Calculations on the gas-phase reaction Si(iPr)F3 → SiHF3 + propene with ωB97M-V//PBE0-D3(BJ) in PySCF (remark: not checked against measurements) yield an enthalpy of activation, ΔH‡, at T = 298 K for one step of 346.7 kJ mol⁻¹.